MgPtSi (space group Pnma) by r2SCAN meta-GGA → calculated band gap in the presence of spin-orbit coupling 0.00 eV [expt.: MgPtSi (phase not stated): band gap 0 eV (a metal, no gap)]
Hf2Co2Zn3 (space group C2/m) by r2SCAN meta-GGA → plasma frequency 3.64 eV, Fermi velocity v_F (rms) 3.93 ×10⁵ m/s, bulk resistivity × electron mean free path 15.1 ×10⁻¹⁶ Ω m², ω_p,min 2.48 eV, maximum plasma frequency 4.48 eV, electrical resistivity times electron mean free path (ρ·λ) for transport along the best axis 10.2 ×10⁻¹⁶ Ω m²